transition-state theory on optB88-vdW//r2SCAN+rVV10 gives the reaction Si-H* + Hf(NEtMe)4 → Si-NEtMe* + HfH(NEtMe)3 (Hf(NEtMe)4 = tetrakis(ethylmethylamido)hafnium) on H-passivated Si(100)-2×1 with each dimer atom bonded to one H (at a gas pressure of 10 Pa, in a 1.18 nm² simulation cell) (remark: r2SCAN+rVV10 missed its lab check on sticking probabilities; a higher saddle may lie on the way; an unconfirmed saddle; crowded by its periodic images; from a constrained structure, not a true saddle; with estimated vibrations) a lg(r_net / s⁻¹) per site, competing pathways excluded, T = 150 °C of -4.9, a lg(r_net / s⁻¹) per site, competing pathways excluded, T = 250 °C of -4.9, a lg(r_net / s⁻¹) per site, competing pathways excluded, T = 350 °C of -4.8 and a lg(r_net / s⁻¹) per site, competing pathways excluded, T = 450 °C of -4.8.
RPBE//rev-vdW-DF2 gives the elementary step Al(CH3)ClF* + * → AlClF* + CH3* on Al-terminated RuAl(100) (remark: this method puts whole depositions too far uphill) a reaction energy for separately adsorbed reactants and products of 0.71 eV.
r2SCAN+rVV10//rev-vdW-DF2 predicts that the reaction Ru(EtCp)2* → Ru(EtCp)* + (EtCp)* on Ru(10-15) precovered with 1.2 (EtCp) per nm² (slab area 1.69 × 10⁻¹⁴ cm² per cell) (remark: the same calculation in rev-vdW-DF2 missed its lab check on clean surfaces' barriers; an adsorbed state may be short-lived) has a reaction barrier measured from the adsorbed reactant of 0.00 eV.
HSE06 on r2SCAN geometries gives an O atom (bonded to 2 Ga and 1 Zn; 3.73 Å from the defect) at interstitial H (charge +1; as a hydroxyl; nearest metals Ga at 2.4 Å, Ga at 2.7 Å, In at 2.7 Å, Zn at 2.8 Å and Ga at 2.9 Å) in amorphous phase of In-Ga-Zn-O with 2:3:1 cation stoichiometry (remark: such values missed their lab check; a learned potential made the glass) a C_Q(¹⁷O) of 5.22 MHz.
DD-PBE0 on HSE06 geometries gives a N self-interstitial (N_i) in AlN (aluminum nitride) (charge +1, spin 1, about Cs symmetry, nucleus: Al with 4 N at 1.85 to 1.92 Å, 1.92 Å from the atom with the most spin) (remark: the isotropic part lacks core polarization) a ²⁷Al isotropic hyperfine coupling constant of 20.0 MHz and an axial part b of the aluminum-27 hyperfine interaction (A∥ = A_iso + 2b) of 4.32 MHz.
LC-ωPBE-D3(BJ)/SMD//B3LYP-D4 gives the reaction of H2O2 with Si(OH)F-Si in aqueous solution (Si-Si bond oxidation, (100)-like edge of a Si10 cage cluster capped with H) (reactants plus 3 explicit H2O, etchant conc. 1 M, multistep oxidative route) (remark: this method missed its lab check) a Gibbs free energy barrier at 25 °C (largest rise from the reactants or any preceding minimum) of 87.8 kJ/mol and a log10 of the reaction rate per bond in 1/s from the Eyring equation at 25 °C with 1 M etchant of -2.6.
r2SCAN with HSE06 band edges predicts that an Y substitutional on Ca (YCa) in fluorite calcium fluoride (remark: a further charge may be stable; this method missed its lab check) has a most positive thermodynamically stable charge state of 1 e and a lowest charge state that is stable of 0.00 e.
r2SCAN gives O on Ge's site in diamond-cubic Ge (space group Fd-3m) (charge -2, O relaxed off the site, like an interstitial beside a vacancy) (remark: rough, as its electronic state depends on the k-points; rough, as an atom is too loosely held to be harmonic; sensitive to a small gap between the defect's levels) a spring constant for stretching between oxygen and each of the 2 closest germanium atoms adjacent to it or to its initial position of 13.7 eV/Å², a stretching constant k(O–Ge) for the 3rd nearest Ge among atoms neighboring O or its starting site of 0.2 eV/Å², a k_stretch(O–Ge) for the 4th closest Ge to O among those adjacent to it or to its initial site of 0.4 eV/Å² and a longitudinal spring constant between oxygen and its 5th through 6th nearest germanium atoms among the neighbors of its relaxed and initial positions of 0.7 eV/Å².
r2SCAN gives an In atom (neighbours O at 2.14, 2.15, 2.18 and 2.21 Å; nearest metal In at 3.09 Å; 1.96 Å from the defect) with the most spin in its sphere at an O vacancy (charge +1; the missing O was bonded to 2 In and 1 Zn; nearest metals In at 2.0 Å, Zn at 2.1 Å, In at 2.2 Å, Ga at 3.5 Å and In at 3.5 Å) in amorphous phase of In-Ga-Zn-O with 4:2:3 cation stoichiometry (remark: not checked against measurements; a learned potential made the glass; it may ionize in a larger cell; this method's Ga and In couplings were 30 to 70% too small in two measured radicals; the isotropic part lacks core polarization; this form is never the stable one in HSE06) a ¹¹⁵In isotropic hyperfine coupling constant of 3223 MHz, a ¹¹⁵In hyperfine interaction along the principal axis of weakest coupling of 3170 MHz, a principal value of A(¹¹⁵In) with the second-largest magnitude of 3174 MHz and a principal ¹¹⁵In hyperfine coupling constant of greatest magnitude of 3325 MHz.
HSE06 at r2SCAN's lattice predicts that N on O's site in alpha-Al2O3 (space group R-3c) (charge +2, C1 symmetry, atom: the defect's N, with 1 O and 3 Al as neighbours) has a highest local vibrational mode (LVM) frequency with only this atom allowed to move of 732 1/cm.
RPBE//r2SCAN+rVV10 gives the reaction GeH4(g) → GeH3* + H* (dissociative adsorption; GeH3 goes to the Si atom and H to the As atom) at the two atoms of one dimer (bare Si and bare As) on clean Si(001)-2×1 (2.36 nm² cell) (remark: not checked against measurements) an E_ads before reaction (negative = bound) of 0.15 eV and a reaction energy ΔE, separated reactants → product, at the most favorable site found of -0.79 eV.
rev-vdW-DF2 gives the reaction 1/3 [CuCl]3(g) + 1/3 NH3(g) → Cu(s) + 1/6 N2(g) + HCl(g) (remark: this method missed its lab check, putting depositions too far uphill) a ΔE_elec of reaction of 0.05 eV, a reaction free energy at 200 °C with each gas at 1 bar of -0.30 eV, a reaction free energy at 300 °C with each gas at 1 bar of -0.35 eV and a reaction free energy at 400 °C with each gas at 1 bar of -0.41 eV.
rev-vdW-DF2 predicts that Al(N(CH3)2) on the Al/Ni-terminated NiAl(110) surface has a q_ads (Bader) of 0.84 e, a work function change upon adsorption at one adsorbate per 0.94 nm² of -0.63 eV and a harmonic ν_max of the adsorbate of 2986 1/cm.
r2SCAN predicts that the N interstitial (N_i) in cubic boron arsenide (remark: the spin is unsure; a lower state may be missing) has a no. of unpaired electrons for defect charge +1 of 0.0, a no. of unpaired electrons for defect charge 0 of 1, a no. of unpaired electrons for defect charge -1 of 0.0 and a local magnetic moment on the N atom in charge state 0, within its PAW sphere of 0.01 Bohr magnetons.
ωB97M-V without VV10//ωB97X-D3(BJ) predicts that gaseous InF3(C2H4) (name: (ethylene)trifluoroindium) (remark: not checked against measurements) has a mean static electronic polarisability of 8.39 Å^3.
HSE06 gives a near-interface oxygen vacancy at SiO2/4H-SiC(1-100) (1.2 Å into the amorphous SiO2 from interface 2, at a site bonded to 2 Si, Fermi level at the VBM of 4H-SiC, against O2 molecules) (remark: one site in one model; the defect moves or rebonds away from this site; not checked against measurements) a defect formation energy in charge state -1 of 8.39 eV and a defect formation energy in charge state -2 of 10.78 eV.
r2SCAN+rVV10 predicts that an unsupported (101) nanosheet comprising 8 cationic layers of orthorhombic Pca21-HfO2 (in-plane lattice biaxially strained by -3%, c is the polar axis, negative face decorated with H⁺ and positive face with OH⁻, each at 1 per 34 Å²) (remark: not checked against measurements) has an interlayer relaxation between cation layers 1 and 2 relative to the bulk (numbered from the positive polar surface) of -8.0 %, an interlayer relaxation between cation layers 2 and 3 relative to the bulk (numbered from the positive polar surface) of -1.2 %, an interlayer relaxation between cation layers 3 and 4 relative to the bulk (numbered from the positive polar surface) of 0.2 %, an interlayer relaxation between cation layers 4 and 5 relative to the bulk (numbered from the positive polar surface) of 0.1 %, an interlayer relaxation between cation layers 5 and 6 relative to the bulk (numbered from the positive polar surface) of -1.3 % and an interlayer relaxation between cation layers 6 and 7 relative to the bulk (numbered from the positive polar surface) of 4.4 %.
a collision-limit estimate on CCSD(T)//PBE0-D3(BJ) predicts that the gas-phase reaction NbF4(NHMe) → NbF4 + NHMe (remark: not checked against measurements) has a common logarithm of an upper bound on the high-pressure-limit rate constant in s⁻¹ at 200 °C of -17.2, a common logarithm of an upper bound on the high-pressure-limit rate constant in s⁻¹ at 300 °C of -10.9 and a common logarithm of an upper bound on the high-pressure-limit rate constant in s⁻¹ at 400 °C of -6.4.
r2SCAN with semicore states gives an O atom (bonded to 2 In and 1 Ga at 1.89 to 2.12 Å) in amorphous phase of In-Ga-Zn-O with 3:1:1 cation stoichiometry (melt-quench model no. 3, without defects) (remark: such values missed their lab check; a learned potential made the glass) a C_Q(¹⁷O) of 3.47 MHz.
RPBE ΔSCF on r2SCAN+rVV10 geometries predicts that a C atom (bonded to 3 H and N; one of 3 alike) of intact adsorbed NMe3 on bare, unpassivated (100) TiN (surface coverage 0.86 nm⁻²) (remark: its lab check passed, but had no case like this; the hole is probably overscreened in this small cell) has a C 1s core-level binding energy (CLBE, Fermi-level reference, aligned to one measured peak) of 286.96 eV.
r2SCAN+rVV10 predicts that Au ad-cluster of 5 atoms on Ta(110) (most stable isomer not lying flat on the surface) has a d_min(Au-Au) in the cluster of 2.72 Å, a minimum distance to surface Ta atoms of 2.68 Å, a qB(cluster) of -2.87 e, a cluster net spin magnetic moment from Hirshfeld analysis of 0.0 Bohr magnetons and a cluster/support interaction energy with the isolated cluster kept at its adsorbed geometry (positive for attraction) of 15.08 eV.
one-shot HSE06 on r2SCAN+rVV10 orbitals and geometries gives a free-standing (101) slab of tetragonal (P42/nmc) Hf0.5Zr0.5O2 with 5 cation layers (indices in the a, b, c = 3.6, 3.6, 5.2 Å setting, Hf/Zr alternating plane by plane, after adsorption of 5 H2O per side per 45 Å² cell) (remark: not checked against measurements) a total energy referenced to the bulk monoclinic (P21/c) crystal and isolated H2O molecules at T = 0 K of 19.2 meV per cation and a relative energy of the parent bulk polymorph, referenced to bulk monoclinic P21/c of 125.9 meV per cation.
DD-PBE0 on HSE06 geometries gives the complex formed by a F substitutional on O and an O vacancy (FO–VO) in alpha-quartz silicon dioxide (space group P3221, no. 154) (charge 0, spin 1/2, about C1 symmetry, nucleus: Si with 3 O at 1.62 to 1.63 Å and 1 Si at 2.40 Å, 2.4 Å from the atom with the most spin) a net spin within the atom's Voronoi cell of 0.107 electrons.
RPBE//rev-vdW-DF2 predicts that CH adsorbed on Si-terminated tetragonal MoSi2(112) precovered with 16.9 Si per nm² (1.24 nm² cell) (remark: the same calculation in rev-vdW-DF2 missed its lab check on clean surfaces; the surface itself rearranges; the layer rearranges into a lower form than its reference; the layer has a lower arrangement that the search missed) has a formation energy ΔEf with respect to gaseous CH4 and H2 of 1.29 eV and a change in E_ads with respect to the pristine surface (positive = less strongly bound) of 0.12 eV.
HSE06 on r2SCAN geometries predicts that an In atom (neighbours O at 2.10, 2.17, 2.17, 2.25, 2.28 and 2.38 Å; nearest metal Ga at 3.05 Å; 4.31 Å from the defect) at an O vacancy (charge +1; the missing O was bonded to 1 In and 2 Ga; nearest metals Ga at 1.6 Å, Ga at 2.8 Å, In at 2.8 Å, In at 2.9 Å and Zn at 3.2 Å) in amorphous phase of In-Ga-Zn-O with 1:2:1 cation stoichiometry (remark: not checked against measurements; a learned potential made the glass; this method's Ga and In couplings were 30 to 70% too small in two measured radicals; the isotropic part lacks core polarization; this form is never the stable one in HSE06) has a ¹¹⁵In isotropic hyperfine coupling constant of 110 MHz, a ¹¹⁵In hyperfine interaction along the principal axis of weakest coupling of 109 MHz, a principal value of A(¹¹⁵In) with the second-largest magnitude of 109 MHz and a principal ¹¹⁵In hyperfine coupling constant of greatest magnitude of 112 MHz.
r2SCAN-D4//ωB97X-D3(BJ) gives the gas-phase dissociative electron attachment e⁻ + FeCpEt(CO) → FeEt(CO)⁻ + Cp (remark: not checked against measurements; the double hybrid and the other functionals disagree; a ground state's spin is unsure) a thermochemical reaction threshold ΔE(0 K) of 2.58 eV.
HSE06 predicts that L12 AgPt3 (r2SCAN-relaxed structure) has an average Fermi velocity of 7.52 ×10⁵ m/s.
r2SCAN gives polar orthorhombic (Pca21) ZrO2 with Y on 6.25% of the cation sites and Ta on 6.25% of the cation sites ((001) film at +2% biaxial strain, one quasi-random Zr28Y2Ta2O64 cell, single domain, axis 1 the long one and 3 along the polarization as counted from fluorite) (remark: not checked against measurements) a piezoelectric coefficient e33 of -2.54 C/m2, a piezoelectric coefficient e31 of -4.35 C/m2, a piezoelectric coefficient e32 of -2.69 C/m2, a piezoelectric coefficient e15 of -0.76 C/m2 and a piezoelectric coefficient e24 of 0.43 C/m2.
r2SCAN with half a core hole predicts that an O atom (neighbours Ga at 1.87 Å (which has 4 O), Zn at 1.90 Å (4 O), Zn at 1.91 Å (4 O)) in low-density a-InGaZnO4 (ρ = 5.24 g/cm³) (undefected host, quenched structure no. 4, broadening width 1 eV, energies corrected to reproduce the experimental peak in ZnO) (remark: such values missed their lab check; a learned potential made the glass) has an O K-edge XANES onset energy at σ = 0.25 Mb of 532.24 eV, an O K-edge absorption centroid position in the 528–548 eV window of 539.05 eV, a photon energy of the 1st of 4 absorption maxima at the oxygen K edge of 536.7 eV, an E_peak (O K-edge XAS, 2nd of 4 peaks) of 538.4 eV, a photon energy at the 3rd of 4 O K-edge absorption maxima of 541.1 eV and an O K-edge XANES peak energy (peak 4 of 4) of 546.9 eV.
PBEsol + Landauer transport predicts that the fcc Cu(111) / D023 Al3Zr(114) junction (stack order bottom → top, 22:2 coincidence-lattice match, strained by at most 2.1%, twist angle 7° between consecutive crystals' close-packed rows) (remark: the same calculation in r2SCAN missed its lab check on sharp joins of pure metals; an idealized interface) has a RA of 1.70 fΩ m², a mean electron reflection probability for incidence from the lower Cu of 74.2 %, an average reflection probability of electrons arriving from the overlying Al3Zr of 23.8 % and a ballistic Landauer conductance per unit area of 0.2886 ×10¹⁵ S/m².
ωB97M-V//r2SCAN+rVV10 gives SiMe3(NHSiMe3) adsorbed on 4H-SiC(0001), with one H on each top Si atom (molecular adsorption, coverage 0.64 nm⁻²) (remark: not checked against measurements) an adsorption energy (negative if bound) of -0.51 eV.
binary-encounter-Bethe (BEB) theory on Hartree-Fock orbitals with an ωB97M-V threshold predicts that gaseous ZnMe(StBu) (name: (tert-butanethiolato)(methyl)zinc) (remark: not checked against measurements) has a maximum total ionisation cross section by electron impact of 20.1 Å² and an electron energy at which the ionization cross section peaks of 72 eV.